Simulation summary

Within DFT-PBEsol, In2Al3P2As3 in No. 160 (at 2 GPa) is found to have a minimum optical phonon frequency ω_min at the Γ point (imaginary modes negative) of 37.53 1/cm.

Within DFT-PBEsol, HfZr3O8 in No. 111 (biaxially strained by -1% in the (110) plane) is found to have a minimum optical phonon frequency ω_min at the Γ point (imaginary modes negative) of 93.23 1/cm, an average electronic part of the relative permittivity of 5.508 and a direction-averaged n(0) of 2.347.

Within GFN1-xTB (tight binding), InGaN2 in No. 156 (biaxially strained by -2% in the (0001) plane) is found to have a minimum optical phonon frequency ω_min at the Γ point (imaginary modes negative) of 78.57 1/cm.

Within PBE+D3(BJ), Ga2PAs in No. 156 is found to have a minimum optical phonon frequency ω_min at the Γ point (imaginary modes negative) of 65.95 1/cm.

Within DFT-PBEsol, an atomically thin sheet of InSbSe2Te is found to have a minimum optical phonon frequency ω_min at the Γ point (imaginary modes negative) of 23.37 1/cm.

Within PET-OMat-S+D3(BJ) (machine-learned potential), In3P2As in No. 44 is found to have a minimum optical phonon frequency ω_min at the Γ point (imaginary modes negative) of 54.45 1/cm.

KCdSb in No. 129 (uniaxial [110] strain of +1.5%) was studied in SevenNet-0+D3(BJ) (machine-learned potential), where its minimum optical phonon frequency ω_min at the Γ point (imaginary modes negative) equals 33.70 1/cm.

Zn2HfGeO6 in No. 146 was studied in SevenNet-l3i5 (machine-learned potential), where its minimum optical phonon frequency ω_min at the Γ point (imaginary modes negative) equals 74.66 1/cm.

Hf2ZrS6 in No. 164 was studied in r2SCAN+D3(BJ), where its minimum optical phonon frequency ω_min at the Γ point (imaginary modes negative) equals 20.41 1/cm, its average electronic part of the relative permittivity equals 7.714 and its direction-averaged n(0) equals 2.777.

Within RPBE, zinc oxide in No. 216 (+2% biaxial (111) strain at constant perpendicular cell length) is found to have a minimum optical phonon frequency ω_min at the Γ point (imaginary modes negative) of 311.1 1/cm.

Hg2SSe in P3m1 (-3.6% biaxial strain in the (0001) plane) was studied in DFT-PBE, where its minimum optical phonon frequency ω_min at the Γ point (imaginary modes negative) equals 19.61 1/cm.

TiRuNbN3 in No. 156 was studied in PET-OMat-S (machine-learned potential), where its minimum optical phonon frequency ω_min at the Γ point (imaginary modes negative) equals 109.2 1/cm.

Within vdW-DF, TiOS in No. 156 is found to have a minimum optical phonon frequency ω_min at the Γ point (imaginary modes negative) of 183.1 1/cm.

Within PET-MAD-S 1.6 (machine-learned potential), SnP3 in R-3m (at 2 GPa) is found to have a minimum optical phonon frequency ω_min at the Γ point (imaginary modes negative) of 78.14 1/cm.

HfNb5 in No. 10 was studied in PET-OMat-S (machine-learned potential), where its minimum optical phonon frequency ω_min at the Γ point (imaginary modes negative) equals 55.85 1/cm.

Within PET-OMat-S+D3(BJ) (machine-learned potential), InGa3Al2N6 in No. 8 is found to have a minimum optical phonon frequency ω_min at the Γ point (imaginary modes negative) of 103.3 1/cm.